First-principles data

Q: What does r²SCAN+rVV10 give for RhLaI (space group P3̄m1) (temperature: 30)?
A: The share of the heat-carrying phonons' scattering that is by four-phonon collisions at 30 K by the Boltzmann equation in r2SCAN is 0.5 % and the free path beyond which half of the heat is carried at 30 K by the Boltzmann equation in r2SCAN is 644.2 nm.